crystal & space group & theory & result \\
\hline
Hf₃Pd₄In & P4/mmm & r2SCAN meta-GGA & product of resistivity and electron mean free path along the least favourable axis 14.3 ×10⁻¹⁶ Ω m² \\
TbNiAl₄ & Cmcm & r2SCAN meta-GGA & product of resistivity and electron mean free path along the least favourable axis 31.9 ×10⁻¹⁶ Ω m² \\
Pd₆BiSe₂ & I4mm & r2SCAN meta-GGA & product of resistivity and electron mean free path along the least favourable axis 76.5 ×10⁻¹⁶ Ω m² \\
AuBi₂Sb₂ & C2/m & r2SCAN+rVV10 & product of resistivity and electron mean free path along the least favourable axis 11.4 ×10⁻¹⁶ Ω m² \\
NiSi & Pmmn & r2SCAN meta-GGA & product of resistivity and electron mean free path along the least favourable axis 16.1 ×10⁻¹⁶ Ω m² \\
Zr₅Mn₄Al & Pmmm & r2SCAN meta-GGA & product of resistivity and electron mean free path along the least favourable axis 34.7 ×10⁻¹⁶ Ω m² \\
Ba₃Ag₄Bi₄ & Immm & r2SCAN+rVV10 & product of resistivity and electron mean free path along the least favourable axis 430 ×10⁻¹⁶ Ω m² \\
NpPd₂Ge₂ & I4/mmm & r2SCAN meta-GGA & product of resistivity and electron mean free path along the least favourable axis 18.9 ×10⁻¹⁶ Ω m² \\
Sr2Cu6P3 & P-62m & r2SCAN meta-GGA & product of resistivity and electron mean free path along the least favourable axis 234 ×10⁻¹⁶ Ω m² \\
AuZn₁₅ & P6̄m2 & r2SCAN meta-GGA & product of resistivity and electron mean free path along the least favourable axis 14.5 ×10⁻¹⁶ Ω m² \\
Y₄CoGa₃ & Pmm2 & r2SCAN meta-GGA & product of resistivity and electron mean free path along the least favourable axis 64.0 ×10⁻¹⁶ Ω m²; transport spin polarization 2 % \\
TaW₂ & Fmmm & r2SCAN meta-GGA & product of resistivity and electron mean free path along the least favourable axis 10.7 ×10⁻¹⁶ Ω m² \\